First-principles data

Within LDA, VAu2AgSe4 (#111) (remark: doubtful: it includes the strain energy of another functional's geometry) is found to have an excess enthalpy over a mechanical mixture of P-43m Au3VSe4 and P-43m Ag3VSe4 of 0.201 meV per atom.